At the r2SCAN meta-GGA level, AgSbS in Pnma (remark: doubtful) shows an electron effective mass of 0.09 electron masses. According to HISS+SOC, MoTe2 in P-6m2 (remark: doubtful) has an electron effective mass of 0.59 electron masses. According to DFT (PBEsol), KClF2 in R-3m has an electron effective mass of 1.28 electron masses. According to r2SCAN meta-GGA, Ba2Sr2S3O in I4/mmm has an electron effective mass of 0.45 electron masses. At the r2SCAN meta-GGA level, Sc4Ta3NbO16 in C2 shows an electron effective mass of 2.56 electron masses. At the r²SCAN+D3(BJ) level, ZrP2O6F2 in P-3m1 (remark: doubtful) shows an electron effective mass of 1.13 electron masses. At the DFT (PBEsol) level, CsKMoOF5 in Imm2 shows an electron effective mass of 5.78 electron masses. According to BEEF-vdW, Mo4S6TeSe in P1 has an electron effective mass of 0.69 electron masses. At the DFT (PBEsol) level, PtGaS in P2_1 (remark: doubtful: the gap is so narrow that the bands may be inverted) shows an electron effective mass of 0.48 electron masses. According to rVV10, AgBSe2 in P-1 has an electron effective mass of 0.23 electron masses. According to HSE06 hybrid DFT, BeOsSi in I4mm has an electron effective mass of 0.51 electron masses. According to r²SCAN+D3(BJ), Sn2PtS6 in C2/m has an electron effective mass of 0.46 electron masses. At the r2SCAN meta-GGA level, RbGeSbBr6 in P312 shows an electron effective mass of 0.67 electron masses. At the DFT (PBEsol) level, Pb8Cd2SeS5Te4 in Cm (remark: doubtful) shows an electron effective mass of 0.19 electron masses. According to r2SCAN meta-GGA, HgZn4S2Te3 in Cm has an electron effective mass of 0.11 electron masses. According to r2SCAN meta-GGA, Cu4Al2InGaO8 in C2/m has an electron effective mass of 0.57 electron masses. At the SOGGA level, MgZn3STe3 in Pm shows an electron effective mass of 0.13 electron masses. At the DFT-LDA level, W2Te3S in Cm shows an electron effective mass of 0.50 electron masses. According to DFT (PBEsol), InGa4AlAs2N4 in P1 has an electron effective mass of 0.12 electron masses. According to SCAN, Mn3Al3SiGe2 in Fmm2 has an electron effective mass of 1.01 electron masses. According to r2SCAN meta-GGA, Ba2SrCaSe3S in Pm (remark: doubtful) has an electron effective mass of 0.43 electron masses. At the DFT-LDA level, GaAl2PSb2 in Imm2 shows an electron effective mass of 0.17 electron masses. According to DFT (PBEsol), Mg4SnTe2Se3 in Cm (remark: doubtful) has an electron effective mass of 1.00 electron masses. According to DFT (PBEsol), Ga2Ge2O7 in C2/c has an electron effective mass of 0.29 electron masses. At the PBEsol+D3 level, H2MgHgO2F2 in Pm shows an electron effective mass of 0.43 electron masses. At the r²SCAN+D3(BJ)-ATM level, Y2LuScO6 in P-6m2 shows an electron effective mass of 0.93 electron masses. According to r2SCAN meta-GGA, KNa3O2 in Imma has an electron effective mass of 0.37 electron masses. At the HISS level, a sheet of CdI2 in R-3m (layer count 3) shows an electron effective mass of 0.45 electron masses. At the r²SCAN+D3(BJ) level, a sheet of HfZrS3Se in C2/m (layer count 5) shows an electron effective mass of 0.42 electron masses. At the r2SCAN meta-GGA level, RbMgRhCl6 in P312 (remark: doubtful) shows an electron effective mass of 6.59 electron masses. According to r²SCAN+D4, Bi3Sb5O4S8 in Imm2 (remark: doubtful: the gap is so narrow that the bands may be inverted) has an electron effective mass of 0.26 electron masses. At the r2SCAN meta-GGA level, CuAgAl2S2Te2 in P1 shows an electron effective mass of 0.18 electron masses.